ZrNbCN in #160
functional: PET-OMat-S (machine-learned potential)
atomic volume: 11.9 Å³/atom

Li2BiAsF12 in #2, (001)-plane biaxial strain: +0.8%
functional: SevenNet-l3i5 (machine-learned potential)
atomic volume: 14.0 Å³/atom